With r²SCAN, we obtain for a Ti substitutional on Ga in wurtzite gallium(III) nitride (q = +1) (remark: such values missed their lab check, which had only other elements) an average change in gallium 2p binding energy from its perfect-crystal value for 12 atoms 3.2 Å from the defect center (initial-state approximation) of 0.49 eV.

With r²SCAN, we obtain for the C–N complex (C_O–N_O) in monoclinic gallia (+3 charge state, on the oxygen site with 3 gallium neighbors between 1.84 and 1.94 Å) (remark: such values missed their lab check, which had only other elements) an initial-state shift in Ga 2p core-electron binding energy (ΔCEBE) from its perfect-crystal value, for a single atom 2.1 Å from the defect center of 1.25 eV, an initial-state shift in Ga 2p core-electron binding energy (ΔCEBE) from its perfect-crystal value, for a single atom 2.5 Å from the defect center of 1.32 eV, an initial-state ΔE_B(Ga 2p), defective minus perfect crystal, for a single atom 2.7 Å from the defect centre (lower signed value of 2 site types there) of 0.91 eV, a Ga 2p BE shift vs. defect-free bulk in the initial-state approximation (single atom 2.7 Å from the defect centre, higher-valued of 2 environments at this distance) of 1.98 eV, an initial-state shift in Ga 2p core-electron binding energy (ΔCEBE) from its perfect-crystal value, for a single atom 3.0 Å from the defect center of 1.56 eV and an initial-state shift in Ga 2p core-electron binding energy (ΔCEBE) from its perfect-crystal value, for a single atom 3.4 Å from the defect center of 1.24 eV.